Calculated properties

[r2SCAN with a full core hole] low-density amorphous structure of InGaZnO4 at 5.53 grams per cubic centimetre, O atom (of a hydroxyl; neighbours Zn at 1.87 Å (which has 4 O), Zn at 1.93 Å (4 O); H at 0.989 Å; 0.99 Å from the defect) at interstitial H (charge +1; as a hydroxyl; nearest metals Zn at 2.4 Å, Zn at 2.5 Å, Zn at 2.7 Å, In at 3.1 Å and Ga at 3.4 Å), spectrum broadened by 1 eV, photon energies calibrated using the experimental ZnO peak (remark: such values missed their lab check; a learned potential made the glass; includes a lasting rearrangement of the glass): onset of the O K-edge absorption (where the cross-section reaches 0.25 Mb) = 533.01 eV, centroid of the O K-edge absorption (over 528 to 548 eV) = 539.83 eV, peak energy of the O K-edge absorption (1st of 2 peaks) = 535.7 eV, peak energy of the O K-edge absorption (2nd of 2 peaks) = 539.1 eV
[ωB97M-V//ωB97X-D3(BJ)] gas-phase electron-impact dissociative ionization e + Rh(SiH3)(CO)3 → Rh(CO)3⁺ + SiH3 + 2e (remark: not checked against measurements): thermochemical threshold energy at 0 K = 10.19 eV